Simulation summary

Task: estimate the r2SCAN, for the best-conducting or the mean polarisation result for Sr2Bi2CuO6 in I4/mmm.
Answer: lowest plasmon energy ħω_p (highest-conductivity or averaged polarization) 1.43 eV

Q: What does r2SCAN+rVV10, for the best-conducting or the mean polarisation give for BaSi3 in P63/mmc?
A: The lowest plasmon energy ħω_p (highest-conductivity or averaged polarization) is 12.39 eV.

Q: What does PBE, for the best-conducting or the mean polarisation give for Cd2MgSr in Cmcm (wavelength: 300, thickness: 10)?
A: The lowest plasmon energy ħω_p (highest-conductivity or averaged polarization) is 8.10 eV.

Task: estimate the r2SCAN, for the best-conducting or the mean polarisation result for ZrSiTe in P4/nmm.
Answer: lowest plasmon energy ħω_p (highest-conductivity or averaged polarization) 17.70 eV

Q: What does r2SCAN+rVV10, for the best-conducting or the mean polarisation give for Ni2In-type InCu2?
A: The lowest plasmon energy ħω_p (highest-conductivity or averaged polarization) is 12.75 eV.

Q: What does PBEsol, for the best-conducting or the mean polarisation give for Ga2Pd4YSr in P-6m2 (wavelength: 800, thickness: 10) (remark: above a zero of ε1 at 7.14 eV that is too damped to count)?
A: The lowest plasmon energy ħω_p (highest-conductivity or averaged polarization) is 11.70 eV.

Task: estimate the r2SCAN, for the best-conducting or the mean polarisation result for Sn2In4MgCa in P4/mmm.
Answer: lowest plasmon energy ħω_p (highest-conductivity or averaged polarization) 12.31 eV

Task: estimate the r2SCAN, for the best-conducting or the mean polarisation result for HfAcO3 in Pm-3m.
Answer: lowest plasmon energy ħω_p (highest-conductivity or averaged polarization) 2.42 eV

Q: What does r2SCAN, for the best-conducting or the mean polarisation give for L21 Zn2AuCu?
A: The lowest plasmon energy ħω_p (highest-conductivity or averaged polarization) is 12.99 eV.

Q: What does r2SCAN, for the best-conducting or the mean polarisation give for W2CsO6 in Fd-3m (remark: above a zero of ε1 at 0.50 eV that is too damped to count)?
A: The lowest plasmon energy ħω_p (highest-conductivity or averaged polarization) is 5.68 eV.

Q: What does r2SCAN, for the best-conducting or the mean polarisation give for ZrYSe2 in R-3m?
A: The lowest plasmon energy ħω_p (highest-conductivity or averaged polarization) is 3.19 eV.

Task: estimate the r2SCAN+rVV10, for the best-conducting or the mean polarisation result for Li5Sb4 in I4/mmm.
Answer: lowest plasmon energy ħω_p (highest-conductivity or averaged polarization) 15.00 eV

Task: estimate the r2SCAN, for the best-conducting or the mean polarisation result for In2MgLi in P4/mmm.
Answer: lowest plasmon energy ħω_p (highest-conductivity or averaged polarization) 11.50 eV

Q: What does r2SCAN, for the best-conducting or the mean polarisation give for FeNb4Si in P4/mcc (wavelength: 633, thickness: 200) (remark: above a zero of ε1 at 0.55 eV that is too damped to count)?
A: The lowest plasmon energy ħω_p (highest-conductivity or averaged polarization) is 21.05 eV.

Q: What does r2SCAN+rVV10, for the best-conducting or the mean polarisation give for Ta4In11F24 in P-1 (wavelength: 633, thickness: 10)?
A: The lowest plasmon energy ħω_p (highest-conductivity or averaged polarization) is 4.00 eV.

Q: What does r2SCAN, for the best-conducting or the mean polarisation give for Al3CuFe in P3m1 (remark: above a zero of ε1 at 1.70 eV that is too damped to count)?
A: The lowest plasmon energy ħω_p (highest-conductivity or averaged polarization) is 17.11 eV.

Q: What does r2SCAN+rVV10, for the best-conducting or the mean polarisation give for Ti2O3F in Amm2?
A: The lowest plasmon energy ħω_p (highest-conductivity or averaged polarization) is 1.49 eV.

Q: What does PBEsol, for the best-conducting or the mean polarisation give for CaNiAs in P63/mmc (wavelength: 633, thickness: 10)?
A: The lowest plasmon energy ħω_p (highest-conductivity or averaged polarization) is 2.82 eV.

Task: estimate the r2SCAN, for the best-conducting or the mean polarisation result for PtInAl in F-43m (remark: above a zero of ε1 at 2.78 eV that is too damped to count).
Answer: lowest plasmon energy ħω_p (highest-conductivity or averaged polarization) 14.71 eV

Q: What does PBEsol, for the best-conducting or the mean polarisation give for GaCaLi in Pnma (wavelength: 350, thickness: 10)?
A: The lowest plasmon energy ħω_p (highest-conductivity or averaged polarization) is 11.08 eV.

Q: What does PBEsol, for the best-conducting or the mean polarisation give for PtZrP in P-6m2 (wavelength: 633, thickness: 10) (remark: above a zero of ε1 at 1.48 eV that is too damped to count)?
A: The lowest plasmon energy ħω_p (highest-conductivity or averaged polarization) is 18.80 eV.

Q: What does r2SCAN, for the best-conducting or the mean polarisation give for PtLiSb in P63mc?
A: The lowest plasmon energy ħω_p (highest-conductivity or averaged polarization) is 15.70 eV.

Task: estimate the r2SCAN, for the best-conducting or the mean polarisation result for SnPdMg in Pnma.
Answer: lowest plasmon energy ħω_p (highest-conductivity or averaged polarization) 14.04 eV

Q: What does r2SCAN, for the best-conducting or the mean polarisation give for NbRhSi in Pnma (remark: above a zero of ε1 at 0.17 eV that is too damped to count)?
A: The lowest plasmon energy ħω_p (highest-conductivity or averaged polarization) is 21.96 eV.